According to r2SCAN+rVV10, a surface Pt atom (bonded to 9 Pt, and to Cl of the adsorbate; 1.2 Å below the adsorbate-free surface's top heavy atom) beside reacted SiMe3Cl (split into C3H9Si (on O) and Cl (on Pt)) on Pt(111) surface with a 1/4 ML (2×2) oxygen overlayer in fcc hollow sites (surface coverage 0.94 nm⁻²) (remark: other products may be lower) has a d$_{min}$(Pt–Pt) of 2.79 Å, a d$_{max}$(Pt–Pt) of 2.81 Å and a Pt(surface)-Cl(adsorbate) bond distance of 2.31 Å.